Computed values

S4Se4Sn2WZr (C2/m), +1.5% biaxial strain in the (100) plane, other dimensions held by DFT (LDA) → strain energy per atom 2.625 meV/atom, mean in-plane stress σ_∥ (positive = tensile) 1.209 GPa
AgCl6K4Na (Cmmm), +2.25% shear strain between [010] and [001] by MACE-MPA-0+D3(BJ) (machine-learned potential) → strain energy per atom 0.276 meV/atom, tangential stress 0.143 GPa
magnesium ferrite (MgFe2O4) (I41/amd), +1.6% biaxial strain in the (100) plane by SevenNet-0 (machine-learned potential) (remark: doubtful) → strain energy per atom 4.528 meV/atom, mean in-plane stress σ_∥ (positive = tensile) 4.091 GPa
rutile hafnium oxide, +3.6% uniaxial strain along [100] by PET-OMAD-S+D3(BJ) (machine-learned potential) → strain energy per atom 6.012 meV/atom, tension-positive uniaxial stress 4.826 GPa
HgMg2STe3Zn (Pmm2), +1% biaxial strain in the (001) plane by MACE-MPA-0 (machine-learned potential) → strain energy per atom 0.795 meV/atom, mean in-plane stress σ_∥ (positive = tensile) 0.405 GPa
MgO3Zn2 (I-4m2), -1.2% biaxial strain in the (001) plane by rigid-ion Morse (force field) → strain energy per atom 0.834 meV/atom, mean in-plane stress σ_∥ (positive = tensile) -0.971 GPa
cubic barium titanate (Pm-3m), +2% biaxial strain in the (001) plane, other dimensions held by DFT (LDA) → strain energy per atom 13.01 meV/atom, mean in-plane stress σ_∥ (positive = tensile) 8.231 GPa
CN4Zr5 (C2/m), +1% biaxial strain in the (100) plane by MACE-MPA-0 (machine-learned potential) → strain energy per atom 3.685 meV/atom, mean in-plane stress σ_∥ (positive = tensile) 4.698 GPa
GeSe, sheet, +1% biaxial strain in its plane by PET-OMAD-S (machine-learned potential) → strain energy per atom 1.579 meV/atom, mean normal membrane stress (tension positive) 0.611 N/m
Al2GaInO6 (R3), +1.5% uniaxial strain along [11-20] by DFT-PBEsol → strain energy per atom 1.964 meV/atom, tension-positive uniaxial stress 4.550 GPa
InGa3Te2Se2 (P3m1), +2% biaxial strain in the (0001) plane, other dimensions held by PET-OMat-S+D3(BJ) (machine-learned potential) → strain energy per atom 6.676 meV/atom, mean in-plane stress σ_∥ (positive = tensile) 1.772 GPa
Zr2SnPtSe8, sheet, +1.6% uniaxial strain along a shortest lattice vector by GFN1-xTB (tight binding) → strain energy per atom 1.168 meV/atom, in-plane uniaxial stress (+ tensile, − compressive) 0.615 N/m
Cu2InO4Sc (P2/m), -4.5% uniaxial strain along [100] by DFT-PBEsol → strain energy per atom 11.82 meV/atom, tension-positive uniaxial stress -6.077 GPa
HfO4Sn (Cmmm), +0.8% biaxial strain in the (001) plane by DFT-PBEsol → strain energy per atom 1.481 meV/atom, mean in-plane stress σ_∥ (positive = tensile) 2.705 GPa
α-bismuth monoiodide (C2/m), +2.4% shear strain between [010] and [100] by r2SCAN+D3(BJ) → strain energy per atom 1.006 meV/atom, tangential stress 0.330 GPa
Ba2O6SnTi (P4/mmm), +2.4% biaxial strain in the (001) plane by DFT-PBEsol → strain energy per atom 14.34 meV/atom, mean in-plane stress σ_∥ (positive = tensile) 7.103 GPa
CdLi2P2Zn (R3m), +1% biaxial strain in the (0001) plane by DFT-PBEsol → strain energy per atom 1.346 meV/atom, mean in-plane stress σ_∥ (positive = tensile) 1.365 GPa
GaInO3 (R32), -0.5% biaxial strain in the (11-20) plane by PET-OMAD-S (machine-learned potential) → strain energy per atom 0.453 meV/atom, mean in-plane stress σ_∥ (positive = tensile) -1.335 GPa
Sn3SiO8 (P2), +1% uniaxial strain along [100] by PET-OMat-S (machine-learned potential) → strain energy per atom 0.603 meV/atom, tension-positive uniaxial stress 1.788 GPa
CsCl-type rubidium chloride, -2.4% biaxial strain in the (110) plane by rSCAN → strain energy per atom 5.904 meV/atom, mean in-plane stress σ_∥ (positive = tensile) -1.176 GPa
thortveitite-type cadmium pyroarsenate (C2/m), -3.6% uniaxial strain along [001] by DFT-PBEsol → strain energy per atom 3.756 meV/atom, tension-positive uniaxial stress -2.193 GPa
PdSb2 (C2/c), -3.6% biaxial strain in the (001) plane, other dimensions held by DFT-PBEsol → strain energy per atom 38.26 meV/atom, mean in-plane stress σ_∥ (positive = tensile) -7.473 GPa
Ta4C3N (Fmm2), +1.12% shear strain between [100] and [010] by DFT-PBE (remark: doubtful: it includes the strain energy of another functional's geometry) → strain energy per atom 0.635 meV/atom
Mo6PbS8 (R-3), -3% biaxial strain in the (0001) plane by DFT-PBEsol → strain energy per atom 15.87 meV/atom, mean in-plane stress σ_∥ (positive = tensile) -4.756 GPa
2H-copper aluminum oxide (P63/mmc), -3.6% biaxial strain in the (0001) plane by DFT-PBEsol → strain energy per atom 31.91 meV/atom, mean in-plane stress σ_∥ (positive = tensile) -14.88 GPa
LiH2OCl (Cmcm), +0.75% biaxial strain in the (100) plane by DFT-r2SCAN → strain energy per atom 0.222 meV/atom, mean in-plane stress σ_∥ (positive = tensile) 0.431 GPa
Co2Ru2TaTi (Imm2), -4.5% biaxial strain in the (010) plane by SevenNet-l3i5 (machine-learned potential) → strain energy per atom 49.43 meV/atom, mean in-plane stress σ_∥ (positive = tensile) -13.14 GPa
GePb2Si5 (Cmm2), +1.6% uniaxial strain along [001] by PET-OMat-S (machine-learned potential) → strain energy per atom 0.921 meV/atom, tension-positive uniaxial stress 0.813 GPa
In3O6Sc (P-3m1), -1.6% uniaxial strain along [11-20] by SevenNet-0+D3(BJ) (machine-learned potential) → strain energy per atom 1.260 meV/atom, tension-positive uniaxial stress -1.885 GPa
AgGaSeTe (P3m1), -0.8% uniaxial strain along [0001] by DFT-PBEsol (remark: doubtful) → strain energy per atom 0.169 meV/atom
Cs2Se3Si (C2/m), +3.6% shear strain between [001] and [010] by SevenNet-l3i5 (machine-learned potential) → strain energy per atom 0.173 meV/atom, tangential stress 0.037 GPa
Bi2GeTe4, sheet, +1.6% biaxial strain in its plane by DFT (LDA) → strain energy per atom 4.042 meV/atom, mean normal membrane stress (tension positive) 1.750 N/m